* nitrogen interfacial diffusion at the coincidence-lattice interface of Mo(110) against Ti(0001), heterointerface cell of 15:14 surface cells at 0.4°, Ti lattice strained to fit by 1.4% and -0.6%: DFT-PBEsol (remark: the same calculation in r2SCAN missed its lab check; an idealized interface; metastable, as the host can rebuild around the defect; a lower structure of the clean boundary exists) relative energy of substitutional N, referenced to the most stable N state there 2.98 eV